First-principles data

- amorphous SiO2 with a surface OH density of 4.1 nm⁻², band of the bend of OH bonded to Si (mixed with the Si-O stretch of OH bonded to Si; motion of the slab's own bonds; the higher in wavenumber of 2 such; one mode per cell) at the reacting site before the step O-H* + SiPh(OMe)3 → O-SiPh(OMe)2* + MeOH, 1.5 nm² surface cell: rev-vdW-DF2 (remark: not checked against measurements; one small patch, and a learned potential made the glass; less sure, as it couples to atoms that were held) I_IR per cell (E ⊥ surface) 87 km/mol
- otherwise H-covered Si(110), band of the umbrella of CH3 bonded to Si (one mode per cell) at the reacting site before the step SiH2CH3* → SiH* + CH4(g) (at two bonded surface atoms (Si-SiH2CH3 and Si-H)), 1.3 nm² cell: PBEsol (remark: not checked against measurements; rough, from few k-points) infrared intensity per cell, sum of the two in-plane polarizations 3.6 km/mol